Q: What does B3LYP-D4/C-PCM give for the transition state of the first step in aqueous-phase In-Sb cleavage of the InSb model compound InCl₂(H₂O)-SbH₂ by H2O (3 further explicit waters, in pure water, hydrolysis; at this point: H transfer)?
A: The In-Sb distance (bond to the leaving group) is 2.770 Å and the magnitude of the imaginary frequency is 520 cm-1.